{"formula": "molybdenum mononitride (MoN)", "sg": "P3m1, #156", "case": "Sn(Mo), 1 out of 18", "xc": "PBEsol", "DOS near EF (about ±0.4 eV) [states/eV per atom]": 0.541}
{"formula": "palladium ditelluride (PdTe2)", "sg": "Pnma, #62", "xc": "HSE06", "DOS near EF (about ±0.4 eV) [states/eV per atom]": 0.360}
{"formula": "Ir2PtCuAl8", "sg": "P422", "case": "neutral Ir vacancy (next to 8 Al and 2 Cu), 24-atom cell", "xc": "SCAN", "DOS near EF (about ±0.4 eV) [states/eV per atom]": 0.388}
{"formula": "SrMgCu2Si2", "sg": "P-3m1", "xc": "PBEsol", "DOS near EF (about ±0.4 eV) [states/eV per atom]": 0.396}
{"formula": "CaLaInSn", "sg": "F-43m", "case": "neutral Ca-on-Sn antisite, 32-atom cell", "xc": "PBEsol", "DOS near EF (about ±0.4 eV) [states/eV per atom]": 0.695}
{"formula": "AlCuPt2", "sg": "P4/mmm, #123", "case": "Ni(Cu), 1 out of 8", "xc": "HSE06", "DOS near EF (about ±0.4 eV) [states/eV per atom]": 0.202}
{"formula": "Ta2NbWSe8", "sg": "Pmm2", "xc": "rev-vdW-DF2", "DOS near EF (about ±0.4 eV) [states/eV per atom]": 0.578}
{"formula": "AlCoCu", "sg": "F-43m, #216", "case": "Pt(Cu), 1 out of 8", "xc": "r2SCAN", "DOS near EF (about ±0.4 eV) [states/eV per atom]": 0.442, "spin polarisation near the Fermi level [%]": -14.00, "net spin magnetic moment per cell [μ_B]": 13.76, "largest atomic spin magnetic moment [μ_B]": 1.819}
{"formula": "niobium(II) sulfide (NbS)", "sg": "P-6m2, #187", "xc": "r2SCAN", "DOS near EF (about ±0.4 eV) [states/eV per atom]": 0.581}
{"formula": "Al6CaPt4", "sg": "P-6m2, #187", "case": "neutral Al(Pt) (10-fold site), 66-atom supercell", "xc": "BEEF-vdW", "DOS near EF (about ±0.4 eV) [states/eV per atom]": 0.346}
{"formula": "CaFeNP", "sg": "P4/nmm, #129", "xc": "EV93", "DOS near EF (about ±0.4 eV) [states/eV per atom]": 0.370}
{"formula": "AsCCr3", "sg": "Cmcm, #63", "case": "neutral V(C), 30-atom supercell", "xc": "PBEsol", "remark": "not the ground state", "DOS near EF (about ±0.4 eV) [states/eV per atom]": 1.039, "spin polarisation near the Fermi level [%]": 3.23, "net spin magnetic moment per cell [μ_B]": 7.046, "largest atomic spin magnetic moment [μ_B]": 0.743}
{"formula": "TiZn6", "sg": "R-3m, #166", "case": "neutral Ti(Zn) (next to 3 Ti and 8 Zn), 28-atom supercell", "xc": "r2SCAN", "DOS near EF (about ±0.4 eV) [states/eV per atom]": 0.454}
{"formula": "dititanium carbide (Ti2C)", "sg": "I41/amd, #141", "case": "Si(C), 1 out of 8", "xc": "r2SCAN", "DOS near EF (about ±0.4 eV) [states/eV per atom]": 0.564}
{"formula": "MoRu5Ta2W2", "sg": "P2/m, #10", "case": "neutral V(Ta), 30-atom supercell", "xc": "r2SCAN", "DOS near EF (about ±0.4 eV) [states/eV per atom]": 0.480}
{"formula": "GaIn3P2Sb2", "sg": "R3m, #160", "case": "Zn(Ga), 1 out of 4", "xc": "LDA", "DOS near EF (about ±0.4 eV) [states/eV per atom]": 0.130}